With r2SCAN meta-GGA, we obtain for Ta$_{4}$Cr$_{7}$Mo (#35) (near configuration) a density of electronic states g(E) within roughly 0.4 eV on either side of the Fermi level of 0.950 states/eV per atom and an E(pair) − E(isolated defects) of -0.017 eV.